DFT results

anatase TiO2 co-doped with 1 In and 1 Ta on Ti sites per 16 formula units (lowest-energy configuration found, zero stress, SG Pm, ideal anatase axes a ≤ b, single-domain, 0 K, strain held fixed) was studied in DFT-PBEsol (remark: the same calculation in r2SCAN+rVV10 missed its lab check; functionals disagree on whether it's polar; the cell is polar, so this may be a frozen ferroelectric's response), where its smallest principal static dielectric constant εs,min equals 26.2, its intermediate principal static dielectric constant equals 69.8 and its largest principal zero-frequency dielectric constant equals 75.8.
Within DFT-PBEsol, a perovskite-type CaTiO3/CaZrO3 superlattice with (110) interfaces (1/1 stacking of cation planes, stress-free, space group P21/c, pseudocubic axes a ≤ b, single domain, 0 K, fixed strain) (remark: the same calculation in r2SCAN+rVV10 missed its lab check; r2SCAN+rVV10 overestimates undoped CaTiO3's permittivity) is found to have a smallest principal static dielectric constant εs,min of 27.9, an intermediate principal static dielectric constant of 38.6 and a largest principal zero-frequency dielectric constant of 41.3.
perovskite-type GdScO3 (single-domain P21/c phase at 0 K, (111) thin film with +2% in-plane biaxial strain, axes apc ≤ bpc ≤ cpc, strain held fixed) was studied in r2SCAN+rVV10 with PBEsol's Born charges and ε∞ (remark: not checked against measurements), where its smallest principal static dielectric constant εs,min equals 21.5, its intermediate principal static dielectric constant equals 24.8 and its largest principal zero-frequency dielectric constant equals 29.4.
Within DFT-PBEsol, (Al + Mo)-doped rutile TiO2 (8-f.u. cell, Ti sites substituted with 2 Al and 1 Mo) (lowest-energy arrangement identified, unstressed, C2, a ≤ b in the ideal rutile setting, single-domain constant-strain response at 0 K) (remark: the same calculation in r2SCAN+rVV10 missed its lab check; functionals give different space groups; the cell is polar, so this may be a frozen ferroelectric's response; undoped rutile TiO2 comes out much too soft) is found to have a smallest principal static dielectric constant εs,min of 33.1, an intermediate principal static dielectric constant of 67.4 and a largest principal zero-frequency dielectric constant of 217.